First-principles data

Calculations on Gd replacing Ta (Gd_Ta) in B-tantala with HSE06 yield a nearest-neighbor Gd-O distance (charge state 0) of 2.11 Å, an off-center distance of the Gd dopant, charge state 0 of 0.40 Å, a nearest-neighbor Gd-O distance (charge state -2) of 2.13 Å and an off-center distance of the Gd dopant, charge state -2 of 0.14 Å.
Calculations on N_2O≡Si dangling bond near the Si(001)/Si4O5N2 interface (1.9 Å into the amorphous Si4O5N2 from interface 1, total charge 0, reaction: Si-H + HCl → Si-Cl + H2) with HISS (remark: one path at one site in one model; not checked against measurements) yield a barrier for the forward reaction of 2.04 eV, a barrier height for the reverse reaction of 2.27 eV and an energy difference between final and initial states, E_f − Ei of -0.24 eV.
With r²SCAN, we obtain for a Ga atom (with a share of the trapped electrons; neighbours O at 1.86, 1.89 and 1.97 Å; nearest metal Ga at 2.58 Å; 1.31 Å from the defect) at an O vacancy (charge 0; the missing O was bonded to 2 Ga and 1 Zn; nearest metals Ga at 1.3 Å, Ga at 1.3 Å, Zn at 3.0 Å, Zn at 3.0 Å and Zn at 3.5 Å) in non-crystalline In–Ga–Zn oxide with [In]:[Ga]:[Zn] = 1:3:6 (remark: a learned potential made the glass; includes a lasting rearrangement of the glass) a number of s electrons gained within the atom's sphere on introducing the defect of 0.07.
Calculations on near-interfacial H_i defect in an a-HfO2/a-InGaZn4O7 stack (1.8 Å from interface 1 in a-HfO2, bonded to 1 O for q = +1 and to 1 Ga + 1 Zn for q = -1) with r²SCAN (remark: one site in one model; one charge is only metastable; its depth differs with its charge; the same calculation in HSE06 missed its lab check) yield a trap energy ET − EV for the +1/-1 transition, with respect to the a-InGaZn4O7 valence band of 2.31 eV.
Calculations on tantalum (space group Im-3m) (tensile loading in the [111] direction, uniaxial stress state) with r²SCAN (remark: the structure may change to another form before the highest stress) yield a true stress in tension at 9.4% strain of 12.2 GPa, a true stress in tension at 10% strain of 12.2 GPa, a true stress in tension at 12.5% strain of 14.0 GPa, a true stress in tension at 15% strain of 16.6 GPa, a true stress in tension at 17.5% strain of 19.2 GPa and a true stress in tension at 20% strain of 21.7 GPa.
Calculations on an In atom (neighbours O at 2.10, 2.10, 2.27 and 2.32 Å; nearest metal Zn at 2.84 Å; 1.92 Å from the defect) with the most spin in its sphere at an O vacancy (charge +1; the missing O was bonded to 1 In and 3 Zn; nearest metals Zn at 1.9 Å, In at 1.9 Å, Zn at 2.3 Å, Zn at 2.5 Å and Zn at 3.5 Å) in non-crystalline In–Ga–Zn oxide with [In]:[Ga]:[Zn] = 1:1:2 with HSE06 on r2SCAN geometries (remark: a learned potential made the glass; this form is never the stable one in HSE06) yield a s-channel spin population in the atom's projector augmented-wave sphere of 0.129 electrons, an atomic p spin population (PAW sphere) of 0.077 electrons and a d-projected spin population within the atomic PAW sphere of 0.010 electrons.
With r2SCAN+rVV10, we obtain for isolated Cr atom on free-standing monolayer h-BN with a four-atom hole (one N and its 3 neighbours) passivated by one H on each of its 6 rim atoms (remark: not checked against measurements) a through-sheet diffusion barrier from where the atom lands of 1.11 eV.
Calculations on an unsupported (112) nanosheet comprising 8 cationic layers of t-ZrO2 (P42/nmc) (indexing cell 3.6 Å × 3.6 Å × 5.2 Å, NH3 uptake of 3 per 37 Å² per side) with one-shot HSE06 on r2SCAN+rVV10 orbitals and geometries (remark: this method missed its lab check; it may have no barrier to the lower form; some molecules are loosely bound and turn easily; sensitive to the arrangement of H; only metastable; the k-mesh can miss a band edge) yield a depth of the bulk valence band maximum below the average of the two surface vacuum levels of 6.23 eV.